| Compound | System | Theory | Remark | Result |
|---|---|---|---|---|
| a-InGaO (In:Ga = 1:2) | Ga atom (bonded to 5 O at 1.89 to 1.99 Å), quenched sample no. 6, free of defects | r2SCAN | such values missed their lab check; a learned potential made the glass; the sign means little, as η is near 1 | C_Q(⁷¹Ga) -11.3 MHz; asymmetry parameter η of the electric field gradient tensor 1 |
| wz-ZnS with a cation-site Mg concentration of 33.3% | unstressed, one Zn₃₂Mg₁₆S₄₈ SQS, uniform polarity inversion across the flat-layer hexagonal state | r2SCAN | - | Ps = ΔP/2 along the c axis 60.6 μC cm⁻² |
| a-InGaO (In:Ga = 1:5) | Ga atom (bonded to 4 O; 3.67 Å from the defect) at interstitial H (charge -1; as H on metal; nearest metals Ga at 1.5 Å, Ga at 2.6 Å, Ga at 2.7 Å, In at 2.8 Å and Ga at 3.1 Å) | r2SCAN | such values missed their lab check; a learned potential made the glass; usually not the lowest form at this charge; includes a lasting rearrangement of the glass | C_Q(⁷¹Ga) 22.7 MHz; asymmetry parameter η of the electric field gradient tensor 0.55 |
| bare, unpassivated amorphous Al₂O₃ | O atom (in C2H3O2; bonded to C; accepting an H bond from O) of reacted acetic acid (split into C2H3O2 (on Al) and H (on O)), areal coverage of 0.90 per square nanometer | r2SCAN ΔSCF on r2SCAN+rVV10 geometries | not checked against measurements; one small patch, and a learned potential made the glass; other products may be lower | O 1s XPS chemical shift referenced to the O atom bonded to C in the free AcOH molecule -0.60 eV; ΔBE_initial(O 1s) vs. O bonded to C in AcOH(g) 0.52 eV; electronic relaxation part of the oxygen 1s XPS shift, referenced to O attached to C in AcOH vapour -1.12 eV |
| reaction NH* → H* + N* on Sc/Si-terminated ScSi(010) (axes c < a < b) | - | rev-vdW-DF2 | not checked against measurements | ΔE of reaction with adsorbates at infinite separation -0.03 eV |
| gaseous CF3CH2CHF2 | name: 1,1,1,3,3-pentafluoropropane | binary-encounter-Bethe (BEB) theory on G0W0 levels//ωB97X-D3(BJ) | this method missed its lab check | total electron-impact ionization cross section at the peak 11.4 Å² |
| dried non-crystalline SiO₂ with strained, surface-exposed Si and free OH at an areal density of 1.4 nm⁻² | C atom (bonded to 2 H, C and Al; one of 3 alike) of intact adsorbed AlEt3, areal coverage of 0.69 per square nanometer | r2SCAN ΔSCF on r2SCAN+rVV10 geometries | not checked against measurements; one small patch, and a learned potential made the glass; the surface is metastable, as it has a lower form; at best metastable, as a reacted form is lower | carbon 1s core-electron binding energy shift (ΔCEBE) from C bonded to 2 H, C and Al in an isolated Al(C₂H₅)₃ molecule -1.13 eV; C 1s initial-state shift vs. C bonded to 2 H, C and Al in gas-phase AlEt3 -0.43 eV; screening part of the C 1s shift with respect to C bonded to 2 H, C and Al in gaseous triethylaluminium -0.70 eV |
| bare (110)-oriented molybdenum surface | O atom (bonded to C, and to 2 Mo of the surface) of intact adsorbed HCHO, areal coverage of 0.89 per square nanometer | PBEsol ΔSCF on r2SCAN+rVV10 geometries | - | BE(O 1s) relative to the Fermi edge with single-line experimental calibration 531.43 eV |